Crystal  Symmetry  Method  Result
AgZnSi3As5  P1  HSE06  theoretical least direct gap 1.40 eV
CoSr2O3Cl  No. 59  r2SCAN+rVV10  theoretical least direct gap 0.69 eV
NiMn  No. 62  r2SCAN  formation energy -0.20 eV/atom
Be2LaH7  No. 12  r2SCAN  magnetic moment 0.00 μB/atom
Mo2NbCsS6  No. 189  r2SCAN+rVV10  density 4.19 g/cm³; energy above competing phases -77 meV/atom; cohesive energy 5.06 eV/atom
AuAgCs2O2  No. 69  HSE06  theoretical least direct gap 2.62 eV
VTiNaO4  No. 11  r2SCAN  density 3.64 g/cm³; cohesive energy 5.91 eV/atom
CdHgSe2  No. 115  r2SCAN  bulk modulus 51 GPa